Calculated properties

formula, system, functional, remark, result
bare TiN(100), "reaction [C5H9O2]* + Mo(CO)6 → [C5H9O2]Mo(CO)5* + CO at a full inhibitor layer of pivalic acid (bound by tBuCOOH → C5H9O2* + ½ H2; 3.9 per nm²), less one molecule per cell,, 1.78 nm² cell", rev-vdW-DF2//r2SCAN+rVV10, "not checked against measurements; from a constrained structure, not a true saddle; its electronic state is in doubt", activation barrier (from the adsorbed state) 4.89 eV
amorphous HfO₂ surface with an OH density of 6.7 nm⁻², "reaction O-H* + HfCl4 → O-HfCl3* + HCl at a full inhibitor layer of methanethiol (bound by MeSH + OH* → CH3S* + H2O; 3.3 per nm²), less one molecule per cell,, at a gas pressure of 10 Pa, in a 1.19 nm² simulation cell", transition-state theory on r2SCAN+rVV10, "not checked against measurements; from a constrained structure, not a true saddle; one patch of a glass that a learned potential made; with estimated vibrations", "log10 of the net rate per site in s⁻¹, ignoring competing reactions (150 °C) 1.2; log10 of the net rate per site in s⁻¹, ignoring competing reactions (250 °C) 3.3; log10 of the net rate per site in s⁻¹, ignoring competing reactions (350 °C) 3.7"
amorphous SiO₂ surface with an OH density of 4.1 nm⁻², "HfCl4 adsorbed on a full inhibitor layer of (tert-butyl)(dimethylamino)dimethylsilane (bound by SiMe2(tBu)(NMe2) + H* → SiC6H15* + C2H7N; 2.1 per nm²), at a gas pressure of 10 Pa, in a 1.45 nm² simulation cell", transition-state theory on rev-vdW-DF2//r2SCAN+rVV10, not checked against measurements; one patch of a glass that a learned potential made; the slab has a lower form; with estimated vibrations, "log10 of the equilibrium fractional coverage by the intact molecule, ignoring reactions (250 °C) -8.5"